Relaxed structures from a DFT study of the reaction O-H* + TiCp(OMe)3 → O-Ti(C5H5)(OMe)2* + MeOH (first ligand exchange) on α-cristobalite SiO2(101) with 4.9 single silanols per nm²

They can include metastable forms, forms that only their symmetry keeps from distorting, and reference structures, such as a clean host or a free molecule. Many lattices were held, and may come from another functional. Learned potentials proposed many of the starting structures, and made any amorphous part.

A free molecule (8 C, 14 H, 3 O and 1 Ti atoms), relaxed in r2SCAN+rVV10:
26
pbc="F F F"
Ti 0.322 0.242 -0.219
C -1.788 0.727 0.776
C -1.308 -0.46 1.371
C -1.269 -1.463 0.369
C -1.709 -0.893 -0.839
C -2.019 0.469 -0.593
H -1.897 1.685 1.265
H -1.001 -0.576 2.401
H -0.919 -2.477 0.502
H -1.752 -1.389 -1.8
H -2.345 1.192 -1.328
C 0.196 0.319 -3.289
O 0.669 0.43 -1.985
H 0.716 1.039 -3.933
H -0.882 0.526 -3.349
H 0.377 -0.688 -3.688
C 1.088 2.296 1.786
O 0.855 1.837 0.488
H 0.152 2.385 2.357
H 1.556 3.287 1.747
H 1.759 1.62 2.333
C 1.844 -2.06 1.149
O 1.577 -0.901 0.425
H 2.866 -2.024 1.545
H 1.153 -2.175 1.997
H 1.758 -2.95 0.511

A slab (8 C, 30 H, 67 O, 32 Si and 1 Ti atoms), relaxed in r2SCAN+rVV10 with the first 40 atoms held:
138
Lattice="12.8567 0 0 -2.0524 12.6918 0 0 0 27.5" pbc="T T F"
H 7.08 2.814 6
H 3.353 5.987 6
H -0.375 9.16 6
H 8.755 12.333 6
H 1.73 0.184 6.474
H 10.859 3.357 6.474
H 7.132 6.53 6.474
H 3.405 9.703 6.474
O 5.86 1.102 7.332
O 2.133 4.275 7.332
O 11.262 7.448 7.332
O 7.535 10.621 7.332
Si 6.589 2.542 7.355
Si 2.862 5.715 7.355
Si -0.866 8.888 7.355
Si 8.264 12.061 7.355
Si 2.254 0.294 7.843
O 9.266 0.518 7.774
Si 11.383 3.467 7.843
O 5.539 3.691 7.774
Si 7.656 6.64 7.843
O 1.812 6.864 7.774
Si 3.929 9.813 7.843
O 10.942 10.037 7.774
O 0 2.816 7.898
O 9.129 5.989 7.898
O 5.402 9.162 7.898
O 1.675 12.335 7.898
Si 5.232 0.017 8.345
O 2.383 1.84 8.29
Si 1.505 3.19 8.345
O 11.512 5.013 8.29
Si 10.634 6.363 8.345
O 7.785 8.186 8.29
Si 6.907 9.536 8.345
O 4.058 11.358 8.29
O 7.806 2.577 8.414
O 4.078 5.75 8.414
O 0.351 8.923 8.414
O 9.48 12.096 8.414
Si 9.111 1.721 8.849
Si 5.379 4.892 8.849
Si 10.772 11.237 8.848
O 10.409 2.681 8.865
O 6.68 5.849 8.866
Si 1.65 8.065 8.856
O 2.954 9.019 8.867
O -0.774 12.185 8.869
O 1.544 3.838 9.819
O 10.678 7.01 9.821
O 6.922 10.166 9.831
O 5.243 0.615 9.852
O 8.956 1.15 10.35
O 5.201 4.295 10.34
O 10.489 10.662 10.328
O 1.453 7.494 10.356
O 0.153 2.108 11.217
O 9.204 5.34 11.203
Si 4.619 0.374 11.326
Si 0.892 3.55 11.259
Si 10.004 6.748 11.255
O 5.471 8.545 11.297
Si 6.281 9.949 11.294
O 1.775 11.654 11.325
O -0.162 4.726 11.603
O 8.986 7.947 11.601
O 5.304 11.179 11.644
O 3.62 1.599 11.679
Si 11.057 10.814 11.833
Si 9.456 1.379 11.873
Si 5.692 4.528 11.865
Si 1.935 7.671 11.894
O -0.339 10.143 11.886
O 10.922 0.759 12.136
O 7.162 3.907 12.128
O 3.41 7.052 12.108
O 9.577 2.95 12.239
O 5.814 6.099 12.206
Si 8.708 4.303 12.349
O 2.034 9.223 12.331
O -1.633 12.368 12.251
Si 12.484 1.078 12.361
O 2.048 3.59 12.384
O 11.159 6.731 12.39
Si 4.948 7.453 12.379
O 7.463 9.939 12.399
Si 1.142 10.578 12.366
O 5.783 0.384 12.454
Si -0.38 5.861 12.74
O 8.396 0.644 12.832
Si 3.378 2.759 12.788
O 4.652 3.763 12.838
O 0.895 6.849 12.833
Si 8.769 9.061 12.758
O 10.051 10.045 12.845
Si 5.108 12.29 12.814
O -0.106 1.76 13.824
O 8.924 4.996 13.816
O 1.032 11.2 13.847
O 5.098 8.033 13.889
H 0.82 1.745 14.115
H 9.838 4.975 14.138
O 3.029 2.157 14.25
O -0.726 5.136 14.163
H 8.674 7.388 14.235
H 5.978 8.321 14.165
O 8.453 8.326 14.176
H -0.377 4.243 14.28
O 5.083 11.642 14.286
H 6.149 2.469 14.419
H 1.772 11.136 14.487
H 4.252 11.356 14.718
H 3.739 1.707 14.756
H 3.308 9.034 15.121
H 7.216 1.39 15.343
C 6.291 1.972 15.383
H -0.83 12.078 15.531
O 5.183 1.128 15.636
O 2.918 10.959 15.735
C 2.877 9.557 15.977
H 1.842 9.23 16.121
H 6.368 2.739 16.163
H 1.068 0.916 16.438
C -0.581 12.59 16.466
O 0.81 12.637 16.607
Ti 2.563 12.503 16.764
H 3.46 9.301 16.868
H -1.033 12.051 17.307
H 7.362 0.817 17.738
H 4.924 10.872 17.874
C 6.501 0.325 18.168
C 4.247 11.628 18.246
C 5.349 0.967 18.692
H 5.182 2.034 18.738
C 2.97 11.399 18.819
H 2.509 10.435 18.985
C 2.392 12.657 19.111
H 3.459 0.131 19.521

A slab (8 C, 30 H, 67 O, 32 Si and 1 Ti atoms), relaxed in r2SCAN+rVV10 with the first 40 atoms held:
138
Lattice="12.8567 0 0 -2.0524 12.6918 0 0 0 27.5" pbc="T T F"
H 7.08 2.814 6
H 3.353 5.987 6
H -0.375 9.16 6
H 8.755 12.333 6
H 1.73 0.184 6.474
H 10.859 3.357 6.474
H 7.132 6.53 6.474
H 3.405 9.703 6.474
O 5.86 1.102 7.332
O 2.133 4.275 7.332
O 11.262 7.448 7.332
O 7.535 10.621 7.332
Si 6.589 2.542 7.355
Si 2.862 5.715 7.355
Si -0.866 8.888 7.355
Si 8.264 12.061 7.355
Si 2.254 0.294 7.843
O 9.266 0.518 7.774
Si 11.383 3.467 7.843
O 5.539 3.691 7.774
Si 7.656 6.64 7.843
O 1.812 6.864 7.774
Si 3.929 9.813 7.843
O 10.942 10.037 7.774
O 0 2.816 7.898
O 9.129 5.989 7.898
O 5.402 9.162 7.898
O 1.675 12.335 7.898
Si 5.232 0.017 8.345
O 2.383 1.84 8.29
Si 1.505 3.19 8.345
O 11.512 5.013 8.29
Si 10.634 6.363 8.345
O 7.785 8.186 8.29
Si 6.907 9.536 8.345
O 4.058 11.358 8.29
O 7.806 2.577 8.414
O 4.078 5.75 8.414
O 0.351 8.923 8.414
O 9.48 12.096 8.414
Si 1.649 8.064 8.849
Si 9.109 1.721 8.851
O 10.41 2.678 8.866
Si 5.379 4.893 8.853
O 6.681 5.85 8.867
O 2.953 9.018 8.869
Si 10.775 11.237 8.85
O -0.774 12.187 8.87
O 5.237 0.644 9.829
O 1.555 3.815 9.834
O 10.689 7.029 9.811
O 6.891 10.176 9.833
O 1.452 7.447 10.331
O 10.513 10.661 10.335
O 8.944 1.152 10.355
O 5.202 4.32 10.356
O 9.254 5.308 11.15
Si 10.019 6.735 11.239
Si 4.616 0.399 11.299
O 0.177 2.092 11.253
Si 0.925 3.529 11.288
O 5.487 8.519 11.292
Si 6.272 9.942 11.306
O 1.78 11.674 11.308
O -0.131 4.708 11.629
O 8.977 7.908 11.603
O 3.6 1.607 11.65
O 5.273 11.132 11.728
Si 11.077 10.801 11.846
Si 9.449 1.359 11.88
Si 5.702 4.522 11.884
Si 1.944 7.65 11.857
O -0.308 10.156 11.917
O 10.922 0.745 12.12
O 7.187 3.929 12.113
O 3.415 7.027 12.099
O 2.075 9.21 12.231
O 9.574 2.93 12.263
Si 8.737 4.307 12.32
O 5.815 6.088 12.273
Si 1.197 10.569 12.348
O -1.638 12.351 12.284
O 5.813 0.468 12.374
Si 12.479 1.062 12.381
O 2.072 3.573 12.43
O 11.175 6.725 12.372
Si 4.946 7.444 12.376
O 7.477 9.931 12.387
Si -0.364 5.862 12.739
Si 8.772 9.038 12.746
O 8.411 0.6 12.846
Si 3.407 2.725 12.809
O 0.906 6.859 12.822
O 10.07 10.001 12.835
Si 5.063 12.309 12.837
O 4.679 3.732 12.853
O 8.983 5.063 13.755
O -0.152 1.736 13.853
O 5.078 8.088 13.878
O 1.251 11.123 13.856
H 9.903 5.052 14.063
H 0.759 1.698 14.181
O -0.722 5.17 14.175
H 8.674 7.377 14.23
H 5.987 8.264 14.163
O 8.422 8.308 14.163
O 3.088 2.066 14.253
H -0.369 4.283 14.32
O 4.803 11.721 14.305
H 1.91 10.669 14.434
H 3.707 1.441 14.678
H 8.447 2.595 14.736
H 3.771 9.448 14.708
H 7.011 3.635 14.898
H 2.126 7.783 14.893
O 6.72 1.666 15.333
C 7.549 2.789 15.332
O 3.009 9.648 15.277
C 2.458 8.409 15.727
Ti 6.343 0.003 15.839
O 4.517 0.124 15.889
H 0.465 12.394 15.982
H 3.187 7.851 16.323
H 1.593 8.648 16.347
H 7.854 3.054 16.352
H 5.996 10.255 16.399
C 1.36 12.324 16.607
H 7.213 12.631 16.615
H 1.502 11.271 16.878
C 5.64 11.095 16.977
C 6.277 12.352 17.082
H 3.26 0.219 17.521
H 3.669 10.382 17.716
C 4.411 11.166 17.667
C 7.497 0.506 17.856
H 7.689 1.542 18.093
C 4.291 12.467 18.212
H 5.497 0.157 18.767

A slab (8 C, 30 H, 67 O, 32 Si and 1 Ti atoms), relaxed in r2SCAN+rVV10 with the first 40 atoms held:
138
Lattice="12.8567 0 0 -2.0524 12.6918 0 0 0 27.5" pbc="T T F"
H 7.08 2.814 6
H 3.353 5.987 6
H -0.375 9.16 6
H 8.755 12.333 6
H 1.73 0.184 6.474
H 10.859 3.357 6.474
H 7.132 6.53 6.474
H 3.405 9.703 6.474
O 5.86 1.102 7.332
O 2.133 4.275 7.332
O 11.262 7.448 7.332
O 7.535 10.621 7.332
Si 6.589 2.542 7.355
Si 2.862 5.715 7.355
Si -0.866 8.888 7.355
Si 8.264 12.061 7.355
Si 2.254 0.295 7.843
O 9.267 0.518 7.773
Si 11.383 3.467 7.843
O 5.539 3.691 7.773
Si 7.656 6.64 7.843
O 1.812 6.864 7.773
Si 3.929 9.813 7.843
O 10.941 10.037 7.773
O 0 2.816 7.898
O 9.129 5.989 7.898
O 5.402 9.162 7.898
O 1.675 12.335 7.898
Si 5.232 0.017 8.345
O 2.383 1.84 8.29
Si 1.505 3.19 8.345
O 11.512 5.013 8.29
Si 10.634 6.363 8.345
O 7.785 8.186 8.29
Si 6.907 9.536 8.345
O 4.058 11.358 8.29
O 7.806 2.577 8.414
O 4.078 5.75 8.414
O 0.351 8.923 8.414
O 9.481 12.096 8.414
Si 9.104 1.722 8.847
O 10.41 2.673 8.866
Si 5.379 4.893 8.851
O 6.681 5.849 8.865
Si 1.649 8.066 8.859
O 2.956 9.016 8.866
Si 10.776 11.24 8.852
O -0.77 12.186 8.868
O 5.281 0.626 9.836
O 1.548 3.789 9.842
O 10.685 7.004 9.823
O 6.923 10.161 9.834
O 8.888 1.158 10.343
O 5.194 4.316 10.347
O 1.437 7.524 10.37
O 10.518 10.696 10.35
O 9.249 5.272 11.173
Si 10.014 6.698 11.25
O 5.451 8.493 11.241
Si 4.626 0.357 11.283
O 0.112 2.095 11.266
Si 0.912 3.505 11.296
Si 6.26 9.897 11.278
O 1.797 11.626 11.255
O 3.603 1.566 11.596
O -0.115 4.714 11.62
O 8.96 7.867 11.601
O 5.269 11.115 11.645
Si 9.407 1.346 11.863
Si 5.675 4.521 11.88
Si 1.904 7.696 11.914
Si 11.03 10.835 11.878
O 10.865 0.686 12.039
O -0.353 10.19 11.985
O 7.158 3.922 12.11
O 3.378 7.076 12.12
O 9.546 2.902 12.28
Si 8.708 4.279 12.341
O 5.773 6.087 12.27
O 5.771 0.363 12.423
Si 12.393 1.08 12.4
O 2.067 3.513 12.427
O 11.16 6.696 12.392
Si 4.92 7.455 12.375
O 1.991 9.244 12.379
O 7.428 9.852 12.399
Si 1.155 10.636 12.366
O -1.701 12.372 12.369
Si 8.752 8.992 12.745
O 8.363 0.591 12.833
Si 3.414 2.671 12.77
O 4.642 3.725 12.826
Si -0.371 5.835 12.754
O 10.016 9.993 12.82
Si 5.072 12.249 12.793
O 0.871 6.868 12.854
O 12.535 1.852 13.819
O 8.93 5.024 13.783
O 5.081 8.131 13.848
O 1.229 11.424 13.782
H 7.924 11.725 14.031
H 9.837 4.984 14.121
H 3.271 0.962 14.179
O 3.285 1.93 14.202
H -0.448 4.16 14.22
O -0.703 5.094 14.171
H 8.625 7.303 14.191
H 5.984 8.26 14.165
O 8.488 8.261 14.181
O 5.007 11.586 14.27
H 4.45 10.808 14.372
H -0.033 8.879 14.473
H 0.542 11.167 14.452
H 0.073 1.369 14.581
H 11.135 8.83 15.006
C 8.149 11.686 15.097
C -0.72 9.184 15.27
O 9.537 11.774 15.276
O -0.699 10.594 15.402
H 7.763 10.742 15.501
H 7.64 12.525 15.586
O 0.897 0.723 15.981
H 1.456 2.697 15.983
H -0.397 8.7 16.2
Ti -1.863 11.746 16.297
C 1.482 1.825 16.642
H 2.53 1.619 16.88
H 0.936 2.054 17.565
H 10.055 9.184 17.606
C 10.35 10.17 17.939
H 8.432 11.303 17.872
C 9.493 11.288 18.08
H -0.304 9.974 18.224
C -1.194 10.585 18.268
C 10.276 12.395 18.467
H 11.972 0.714 18.609
C -1.235 11.959 18.582
H -0.385 12.577 18.833
